rev-vdW-DF2 on r2SCAN+rVV10 geometries run on amorphous SiOₓ with x = 1.75 (modelled as Si40O70), reaction Si-Si + HCl → Si-Cl + H-Si of one molecule with one Si-Si bond, at one 2.35 Å bond picked for a low transition state, with the attacked Si bonded to 3 O and 1 Si, and the leaving Si to 3 O and 1 Si at angles of 102°, 103° and 132° to the bond (remark: not checked against measurements; the glass is a bond-switching model) finished: energy of the molecule beside the bond before it reacts (relative to the free gas and the empty glass) = -0.28 eV
r2SCAN on r2SCAN+rVV10 geometries run on SiN:H (Si-rich, amorphous, H content 13 at.%, model Si52N56H16), reaction Si-Si + HCl → Si-Cl + H-Si of one molecule with one Si-Si bond, attack on Si bonded to 3 N and 1 Si at one representative 2.44 Å bond, displacing Si bonded to 3 N and 1 Si at 90°, 114° and 119° to the breaking bond (remark: not checked against measurements; the glass is a bond-switching model) finished: energy of the molecule beside the bond before it reacts (relative to the free gas and the empty glass) = 4.19 eV
PBE0-D3(BJ) on r2SCAN+rVV10 geometries run on Hf2Si2O5N2 in the amorphous state, reaction Si-O + H2 → Si-H + H-O of one molecule with one Si-O bond, at a 1.66 Å bond chosen as representative, where the Si under attack is bound to 2 O and 2 N and the departing O to 1 Si and 2 Hf, that O having back bonds at 92° and 97° to the bond (remark: not checked against measurements; a learned potential made the glass; the search is unsure in glasses with a metal) finished: energy of the molecule beside the bond before it reacts (relative to the free gas and the empty glass) = 0.84 eV
PBE0-D3(BJ) on r2SCAN+rVV10 geometries run on organosilicate glass (SiCOH) with one methyl group to three Si (modelled as Si30C10O55H30), reaction Si-CH3 + HBr → Si-Br + CH4 of one molecule with one Si-CH3 bond, at one 1.84 Å bond picked for a low product, with the attacked Si bonded to 3 O and 1 C, and the leaving C to 3 H and 1 Si at angles of 111°, 111° and 111° to the bond (remark: not checked against measurements; the glass is a bond-switching model) finished: energy of the molecule beside the bond before it reacts (relative to the free gas and the empty glass) = -0.48 eV